Simulation summary

CsRbAu2 (P4/mmm); PET-MAD-S 1.6 (machine-learned potential); formation energy referenced to the Pm-3m phases of CsAu and RbAu: 6.446 meV/atom
monoclinic Zn6SeTe5 (C2, No. 5); PW91; electron effective mass: 0.09 mₑ
TaMoN2 (P-3m1), (10-10) surface, 10.0 Å film; LDA (remark: doubtful: it includes the strain energy of another functional's geometry); specific surface energy: 2.43 J m⁻²
bcc K (110) surface, film thickness 11.2 Å; WC; average DOS within approximately ±0.2 eV of the Fermi level: 0.883 states/eV per atom
tetragonal ordered K0.5Na0.5BrF4 (I422, No. 97), neutral vacancy on the bromine sublattice, 24-atom simulation cell; HSE06@PBE (remark: doubtful); calculated widest DOS gap near the Fermi level E_F: 2.546 eV
Co3PtPd2O6, (100) slab, film thickness ~13 Å, plane indexed on the ordered lattice, S replacing the outermost O atoms; LDA; average DOS within approximately ±0.2 eV of the Fermi level: 0.381 states/eV per atom
orthorhombic SiO2 (100) surface (Pna2_1, No. 33), film thickness 10.3 Å; PBE; avg. NN distance r_NN: 1.596 Å; film thickness measured between the outermost atomic centers: 9.257 Å; smallest interatomic separation: 1.540 Å
ZrTiSi2 (P21/m), (010) surface, 7.3 Å film; PET-MAD-S 1.6 (machine-learned potential); specific surface energy: 1.98 J m⁻²